According to HISS, a neutral tellurium interstitial in ZrPtSe2Te2 (P-3m1, #164) (24 atoms/cell) has a density of states within about 0.4 eV of the Fermi energy of 0.263 states/eV per atom. At the DFT-r2SCAN level, a (100)-oriented slab of LuFe4Ge2 (approximately 10 Å thick, with Sn on the outermost Ge sites) shows a magnetic moment per atom of 1.23 Bohr magnetons per atom. According to r2SCAN+D3(BJ)-ATM, a neutral In vacancy (next to 1 In, 2 S and 1 Se) in a sheet of In2SeS (32-atom cell) has a total spin moment ms of the cell of 0.998 Bohr magnetons and a maximum local spin moment of 0.134 Bohr magnetons. According to MACE-MPA-0 (machine-learned potential), Ba2Ta15O32 (R-3) has a bulk modulus K of 134 GPa. At the HISS level, Sc3Rh2In3 (P-62m) (remark: doubtful: the k-mesh, or the interpolation on it, may be too coarse) shows a density of states within about 0.2 eV of the Fermi energy of 0.665 states/eV per atom. At the DFT-PBEsol level, the (101) Sc4Zn surface (I4/mmm, #139) (9.6 Å thick layer) shows a work function of 3.16 eV. According to DFT (LDA), a sheet of TiP2O6F2 (P-3m1) (1 layer) has a harmonic mean of the directional hole effective masses of 1.238 mₑ. At the DFT-HSE06 level, the (100) ZrTa2N surface (P4/nmm, #129) (8.2 Å thick layer) shows a computed energy gap of 0.00 eV. According to DFT (LDA), a neutral fluorine vacancy defect (6-fold site) in Cs2HgF5 (P4/mmm, #123) (pure-element reservoirs, 32-atom supercell) has a defect formation enthalpy ΔHf of 1.54 eV. According to DFT-PBEsol, AlB3PSb3 (Pm, #6) has a cell volume per atom of 18.8 Å3/atom. According to DFT-r2SCAN, a copper atom occupying a manganese lattice site in Sc2MnGe2 (P4/mbm, #127) (1/6 substitution) (remark: not the ground state) has a density of states within about 0.4 eV of the Fermi energy of 0.527 states/eV per atom, a spin polarization near EF of -12.08 %, a total spin moment ms of the cell of 18.28 Bohr magnetons and a maximum local spin moment of 3.903 Bohr magnetons. At the PBEsol+SOC level, KNaLiNiO2 (I-4m2, #119) shows a magnetic moment per atom of 0.17 Bohr magnetons per atom. At the vdW-DF-cx level, Hf2NiSi2 (P4/mbm, #127) shows a computed energy gap of 0.00 eV. According to PET-OMat-S (machine-learned potential), Ta3NbPt5 (Imm2, #44) has a polycrystalline transverse sound velocity of 1.968 km/s and a θD from elastic constants of 258.7 K. According to DFT-HSE06, the (110) surface of V5Se4 (I4/m) (19.5 Å film) (remark: doubtful: it includes the strain energy of another functional's geometry) has a γ_surf of 0.43 J m-2. At the DFT-PBEsol level, Nb3Hf3GeSi2 (P-62m, #189) shows a cell volume per atom of 17.5 Å3/atom. Measurements on W (Im-3m) find a mean surface energy of 2.8 J/m² (crystal-vapor). According to DFT (LDA), the (110) beta-tungsten surface (15.1 Å thick layer) (remark: doubtful: it includes the strain energy of another functional's geometry) has a γ_surf of 4.23 J m-2. At the DFT-HSE06 level, Ba2UMnS2O4 (I4/mmm) (remark: doubtful) shows a harmonic mean of the directional hole effective masses of 0.993 mₑ. According to PET-OMat-S+D3(BJ) (machine-learned potential), a 2D sheet of InAlS3 (Cmc2_1, #36) (1L nanosheet) has a cleavage energy of 0.30 J m-2. At the DFT-r2SCAN level, N substituting for O (next to 1 Fe and 1 Ti) in SrBiFeTiO6 (R3) (1 in 24) (remark: not the ground state) shows an a of 5.562 angstrom, a c lattice constant of 13.73 angstrom, a doped-site bond distance d_avg, averaged over the 2 nearest neighbours of 1.860 angstrom and a relative change in mean atomic volume of -0.557 %. According to PET-OMAD-S+D3(BJ) (machine-learned potential), Rb2Cd2SSe2 (C2/m, #12) has a bulk modulus K of 27 GPa. Experimentally, undoped AgAlS2 (chalcopyrite, I-42d) has a band gap of 3.13 eV. At the HISS level, Rh substituting for Al in chalcopyrite AgAlS2 (I-42d) (1 in 8) (remark: doubtful) shows a computed largest eigenvalue gap in the neighborhood of the Fermi level of 1.456 eV. At the DFT-PBEsol level, the (001) surface of CoAsTe (P213) (11.8 Å film) shows an electron affinity of 4.59 eV. At the DFT-HSE06 level, the (11-20) Sc4Pt3Ga surface (R-3m, #166) (11.6 Å thick layer) (remark: doubtful: it includes the strain energy of another functional's geometry) shows a γ_surf of 1.22 J m-2. At the DFT-r2SCAN level, a lead atom occupying an indium lattice site (6-fold site) in In3Bi3S8 (R-3m, #166) (1/6 substitution) shows a density of states within about 0.4 eV of the Fermi energy of 0.194 states/eV per atom. At the r2SCAN+D3(BJ)-ATM level, a neutral aluminum vacancy defect (next to 4 P) in Ga3Al3P4As2 (Cm, #8) (pure-element reservoirs, 36-atom supercell) (remark: doubtful: it includes the strain energy of another functional's geometry) shows a defect formation enthalpy ΔHf of 5.29 eV. At the DFT-HSE06 level, the (110) NaCaP surface (F-43m, #216) (9.5 Å thick layer) shows an electron affinity of 2.30 eV. According to DFT-PBEsol, a gallium atom occupying an aluminum lattice site in sodium tetrafluoroaluminate (P2_1/m, #11) (1/4 substitution) has an a of 3.671 angstrom, a cell length b of 5.320 angstrom, a c lattice constant of 7.763 angstrom, a doped-site bond distance d_avg, averaged over the 6 nearest neighbours of 1.914 angstrom and a relative change in mean atomic volume of 1.382 %. According to DFT-PBEsol, a neutral H interstitial in Zr4RhCo (I422) (24-atom cell) has a density of states within about 0.4 eV of the Fermi energy of 1.168 states/eV per atom. At the r2SCAN+rVV10 level, a neutral cobalt interstitial in Sc3RuCoGa4 (P3, #143) (27 atoms/cell) shows a density of states within about 0.4 eV of the Fermi energy of 0.507 states/eV per atom. According to DFT-r2SCAN, the (110) TiNb surface (P4/mmm, #123) (12.1 Å thick layer) has a work function of 4.66 eV. At the DFT-HSE06 level, the (001) HfPdAu2 surface (Pmmn, #59) (15.0 Å thick layer) shows a density of states within about 0.2 eV of the Fermi energy of 0.397 states/eV per atom.